First-principles data

We ran DFT-r2SCAN on an excess Ga atom in non-crystalline ZrO<sub>2</sub> (charge state +3, averaged over cells) (remark: not checked against measurements; a learned potential made the glass) and found that its diffusion barrier for 10 Å of travel starting at the global-minimum site is 3.62 eV.